formula	case	theory	remark	result
(-111) facet of monoclinic HfO2, bare before replacement of O by 2 F at 0.8 nm⁻²	recoil ejection of HfF from the surface, outward-normal kick to the whole HfF group incl. shared ligands, 5 Hf-O, 1 Hf-F and 1 F-Hf bonds to the surface, Hf 1.23 Å below the highest atom, 1.31 nm² cell, 0 K, one trajectory, 19.28 eV recoil, departing fragment = kicked atoms plus ligands that stayed on them, minus any that broke away	r²SCAN molecular dynamics	may be off, as the trajectory didn't conserve energy well	fragment magnetic moment from atomic-sphere integration, t = 146.69 fs 0.00 μB; fragment magnetic moment from atomic-sphere integration, t = 186.24 fs 0.00 μB; fragment magnetic moment from atomic-sphere integration, t = 226.66 fs 0.00 μB; fragment magnetic moment from atomic-sphere integration, t = 275.3 fs 0.00 μB; fragment magnetic moment from atomic-sphere integration, t = 327.47 fs 0.00 μB
initially bare Mo(110), then modified (added H: 3.6 per nm²)	recoil ejection of MoH from the surface, kick along the outward normal to the group MoH as a whole with ligands that it shared with its neighbours, which has 10 Mo-Mo and 2 H-Mo bonds to the surface and whose Mo lies 1.07 Å below the highest atom, 0.84 nm² cell at 0 K, one trajectory after a recoil of 8.011 eV, the departing fragment being the kicked atoms with any ligands that hung on them, less any that have broken away	r²SCAN molecular dynamics	-	fragment magnetic moment from atomic-sphere integration, t = 13.99 fs 0.00 μB; fragment magnetic moment from atomic-sphere integration, t = 27.19 fs 2.17 μB; fragment magnetic moment from atomic-sphere integration, t = 42.59 fs 3.08 μB; fragment magnetic moment from atomic-sphere integration, t = 62.39 fs 3.76 μB; fragment magnetic moment from atomic-sphere integration, t = 82.19 fs 4.13 μB; fragment magnetic moment from atomic-sphere integration, t = 108.59 fs 4.33 μB
F-substituted α-quartz SiO2(0001) (9.7 geminal silanols nm⁻² before, 6.3 nm⁻² OH → F)	recoil ejection of SiF2 from the surface, simulated at 0 K in a 1.44 nm² cell, one trajectory: SiF2 (2 Si-O bonds to the surface, Si 1.28 Å below the highest atom) kicked as a whole along the outward normal with 17.77 eV, the departing fragment being the kicked atoms plus any ligands held on them, less any that have broken away	r²SCAN molecular dynamics	may be off, as the trajectory didn't conserve energy well	fragment magnetic moment from atomic-sphere integration, t = 278.23 fs 0.00 μB; fragment magnetic moment from atomic-sphere integration, t = 344.23 fs 0.00 μB
H/W(110) at a coverage of 1.2 atoms/nm²	recoil ejection of WH from the surface, single trajectory, E_recoil = 10.74 eV, whole-group kick of WH (shared ligands counted) outward along the normal, 10 W-W + 2 H-W anchoring bonds, W depth 1.10 Å below the highest atom, 0.85 nm² cell at 0 K, departing fragment = kicked atoms + attached ligands − anything broken off	r²SCAN molecular dynamics	-	fragment magnetic moment from atomic-sphere integration, t = 177.79 fs 4.38 μB; fragment magnetic moment from atomic-sphere integration, t = 239.74 fs 4.50 μB; fragment magnetic moment from atomic-sphere integration, t = 317.54 fs 4.53 μB